Simulation summary

- CdZn3Te4 [No. 115]: r2SCAN+rVV10 shear modulus 21 GPa, Young's modulus 56 GPa
- Sc6CuAl3 [No. 11]: DFT (r2SCAN) density 3.44 g/cm³, energy above competing phases 51 meV/atom, cohesive energy 4.22 eV/atom, states at Fermi level 0.74 per eV per atom
- TaNiB2 [No. 62]: DFT (r2SCAN) (remark: −0.63 eV on another face) adsorption energy of H by r2SCAN -1.02 eV
- iridium ditelluride (IrTe2) [No. 12]: DFT (r2SCAN) density 10.21 g/cm³, energy above competing phases -58 meV/atom, cohesive energy 4.23 eV/atom, states at Fermi level 0.17 per eV per atom; vs experiment: IrTe2 (P-3m1): density 10.3 g/cm³ (X-ray density)
- SrCa(O2)2 [No. 12]: a fit to the RPA's screening (on r2SCAN's bands) inverse range of the screening 1.47 Å⁻¹
- PbSnTe2 [No. 123]: G0W0 from r2SCAN calculated band gap by G0W0 0.30 eV
- Hg4SiSe6 [No. 9], (20-1)-oriented surface: r2SCAN+rVV10 (remark: perhaps lowered by a distortion) surface energy 0.40 J/m2
- half-Heusler TiPtSn: derived from HSE06, and from the study of doping limits (r2SCAN+rVV10, against HSE06's band edges) span between the two doping limits 1.79 eV